Simulation summary

hydroxylated monoclinic HfO2(-111), with 2.3 terminal OH and 2.3 bridging OH per nm², HfCl4 adsorbed on a full inhibitor layer of aniline (bound by aniline + OH* → C6H6N* + H2O; 4.6 per nm²), 1.31 nm² cell by r2SCAN+rVV10 (remark: not checked against measurements) → molecular E_ads, negative for exothermic adsorption -0.37 eV